Computed values

Within AM05, Mn2Fe2PdNi3 (space group Pmmm) (uniaxially strained by +1.5% along [010]) is found to have a mean density of states in a window of roughly ±0.2 eV centred on EF of 1.077 states/eV per atom, a spin polarization near the Fermi level of -50.28 % and a largest on-site spin moment of 3.250 μ_B.
In4Sb3N (space group P-43m) was studied in GGA-PBEsol, where its mean density of states in a window of roughly ±0.2 eV centred on EF equals 0.435 states/eV per atom.